Simulation summary

When Pb3Sn2SSe4 [#160] is calculated with DFT (r2SCAN), the energy of formation is -0.56 eV/atom.

We ran PBEsol+D3(BJ) on a (11-20) film of SrAlGe (about 11 Å thick (on the ordered crystal's own axes), with Ga for the outermost Al) and found that its work function is 3.81 eV.

When a Ga substitutional on Al (next to 8 Al and 4 Cu) in Al2Cu [#63] (sublattice concentration 1/24) is calculated with DFT (PBE), the density of states within about 0.4 eV of the Fermi level is 0.331 states/eV per atom.

When ZrTiSi4 [#38] is calculated with DFT (PBEsol), the volume is 15.1 Å³/atom.

When an isolated sheet of MnZnBr4 [#10] (1 ML) is calculated with rev-vdW-DF2, the net moment is 0.83 μB/atom.

When La2Bi(100) surface [#139] (6.9 Å thin film) is calculated with AM05, the work function is 2.11 eV.

We ran hybrid DFT (HSE06) on a sheet of Sb2Te3 [R-3m] (2 layers) and found that its calculated smallest direct gap is 0.626 eV.

We ran DFT (PBE) on Cs2RbF3 [#69] (-1.2% biaxial strain in the (110) plane ({100} of the parent cubic lattice)) and found that its lattice constant a is 5.940 Å, its lattice constant b is 6.059 Å and its lattice constant c is 17.78 Å.